When BaSrTi2O6 (Cm) is calculated with r2SCAN meta-GGA, the ρ is 5.55 g/cm^3, the energy above the lowest-energy combination of other phases is 2 meV per atom and the atomization energy per atom is 6.45 eV atom⁻¹.

When rhodium orthovanadate (I41md) is calculated with r2SCAN meta-GGA, the ρ is 5.96 g/cm^3, the energy above the lowest-energy combination of other phases is 18 meV per atom and the atomization energy per atom is 5.41 eV atom⁻¹.